Computed values

Compound  Space group  System  Theory  Result
1T-ZrS₂  -  scandium replacing zirconium  the study of a defect (r²SCAN+rVV10, against HSE06's band edges)  E_form (mid-gap Fermi level, growth conditions favoring the defect) 0.50 eV
NaLi2LaBi2  P-3m1  interstitial Al  the study of a defect (r²SCAN+rVV10, against HSE06's band edges)  E_form (mid-gap Fermi level, growth conditions favoring the defect) 2.59 eV; formation energy of the interstitial with the Fermi level at midgap, referenced to the pure element 2.59 eV
Ca₃Mg₂Cu₂P₄  No. 164  interstitial hydrogen  the study of a defect (r²SCAN, against HSE06's band edges)  E_form (mid-gap Fermi level, growth conditions favoring the defect) 1.04 eV
InGa₃O₆  No. 2  indium self-interstitial  the study of a defect (r²SCAN, against HSE06's band edges)  E_form (mid-gap Fermi level, growth conditions favoring the defect) 0.02 eV; formation energy of the interstitial with the Fermi level at midgap, referenced to the pure element 0.01 eV
Zr₂TiO₆  No. 136  lead replacing zirconium  the study of a defect (r²SCAN, against HSE06's band edges, with one trapped carrier's self-interaction removed)  E_form (mid-gap Fermi level, growth conditions favoring the defect) 1.16 eV
CaAl₂Br₈  No. 12  beryllium replacing aluminum  the study of a defect (r²SCAN+rVV10, against HSE06's band edges)  E_form (mid-gap Fermi level, growth conditions favoring the defect) 0.90 eV
Al2SbP  I-42d  interstitial H  the study of a defect (r²SCAN, against HSE06's band edges)  E_form (mid-gap Fermi level, growth conditions favoring the defect) 1.72 eV
TiSiO₄  No. 216  nitrogen replacing oxygen  the study of a defect (r²SCAN, against HSE06's band edges)  E_form (mid-gap Fermi level, growth conditions favoring the defect) 2.69 eV
Mg₄CdSe₅  No. 156  potassium replacing cadmium  the study of a defect (r²SCAN+rVV10, against HSE06's band edges)  E_form (mid-gap Fermi level, growth conditions favoring the defect) 1.21 eV
ZnBeSi₂N₄  No. 82  interstitial silver  the study of a defect (r²SCAN, against HSE06's band edges)  E_form (mid-gap Fermi level, growth conditions favoring the defect) 6.20 eV; formation energy of interstitial Ag at mid-gap, referenced to elemental Ag 6.20 eV
Sr2Hf3O8  C2/m  interstitial Na  the study of a defect (r²SCAN, against HSE06's band edges, with one trapped carrier's self-interaction removed)  E_form (mid-gap Fermi level, growth conditions favoring the defect) -0.79 eV; formation energy of the interstitial with the Fermi level at midgap, referenced to the pure element -0.79 eV
NiSi₆₄  No. 166  lithium replacing nickel  the study of a defect (r²SCAN, against HSE06's band edges)  E_form (mid-gap Fermi level, growth conditions favoring the defect) -0.91 eV